First-principles data

* Zn5CaSe6 (C2/m, #12): r2SCAN electron effective mass m* 0.49 m0
* PbCdLi2O4 (P2/m, #10): WC electron effective mass m* 0.30 m0
* ordered GeS0.25Se0.75 (Pm, #6), +2% uniaxial strain along [010], other dimensions held: r²SCAN+rVV10 (remark: doubtful) electron effective mass m* 0.28 m0
* KNaSe (Cmme, #67): PBEsol electron effective mass m* 0.24 m0
* BaTeCl (C2/m, #12): PBEsol (remark: doubtful) electron effective mass m* 1.15 m0
* AuCs4I2Cl (P-1, #2), on the lattice of Rb4AuI2Cl: r2SCAN (remark: doubtful) electron effective mass m* 0.77 m0
* BeCaPH (P3m1, #156): PBEsol electron effective mass m* 0.67 m0
* Al2IrCoBe8 (P-4m2, #115), at 3 GPa: PBEsol (remark: doubtful) electron effective mass m* 0.37 m0